Simulation summary

An O atom (bonded to 3 In; 3.85 Å from the defect) at interstitial H (charge +1; as a hydroxyl; nearest metals In at 2.8 Å, Zn at 2.9 Å, In at 3.0 Å, Zn at 3.0 Å and In at 3.1 Å) in low-density a-InGaZnO₄ model with ρ = 5.24 g·cm⁻³ was studied in r2SCAN (remark: such values missed their lab check; a learned potential made the glass; includes a lasting rearrangement of the glass), where its quadrupole coupling C_Q of ¹⁷O equals 6.21 MHz and its field-gradient asymmetry η equals 0.20.
Within HSE06 on r2SCAN geometries, an O atom (bonded to 3 Ga; 3.04 Å from the defect) at an O vacancy holding two H (charge +2; as one H on metal and a hydroxyl; the missing O was bonded to 3 Ga; nearest metals Ga at 1.8 Å, Ga at 1.8 Å, Ga at 2.6 Å, Ga at 3.1 Å and Ga at 3.5 Å) in am-Ga₂O₃ (remark: such values missed their lab check; a learned potential made the glass) is found to have a quadrupole coupling C_Q of ¹⁷O of 6.35 MHz.